RPBE//r2SCAN+rVV10 predicts that the reaction Hf* + Hacac(g) → Hf(acac)* + H* (on O) at a top Hf atom (originally bonded to 6 O) on bare monoclinic HfO2(-111) (1.31 nm² cell) (remark: not checked against measurements) has a ΔE_rxn for the ligand-uptake step of -0.90 eV.
r2SCAN+rVV10 predicts that the reaction AlH2* + F* + SiH4(g) → AlH3* + SiH3F(g) at a top Al atom (originally bonded to 2 O and 2 F) on F-covered amorphous Al₂O₃ (7.2 F atoms/nm²) (1.11 nm² supercell) (remark: not checked against measurements; a state may be metastable; one patch of a glass that a learned potential made; the surface is metastable, as it has a lower form) has a ΔE_rxn for the ligand-uptake step of 1.45 eV.
ωB97M-V//r2SCAN+rVV10 predicts that the reaction AlCl* + F* + HCl(g) → AlCl2* + HF(g) at a top Al atom (originally bonded to 5 F) on 5-coordinate surface site on α-AlF₃(011̄2) (1.92 nm² supercell) (remark: not checked against measurements; a state may be metastable) has a ΔE_rxn for the ligand-uptake step of 0.47 eV.
r2SCAN+rVV10 predicts that the reaction HfCl2* + F* + SiCl4(g) → HfCl3* + SiFCl3(g) at a top Hf atom (originally bonded to already come out onto the surface, 6.3 Å from its site, and has 6 F) on F-terminated m-HfO₂(1̄11) (18.3 F nm⁻²) (restructured surface, 1.31 nm² supercell) (remark: not checked against measurements; the surface has many rebuilt forms, and lower ones may exist; the surface is metastable, as it has a lower form) has a ΔE_rxn for the ligand-uptake step of -0.28 eV.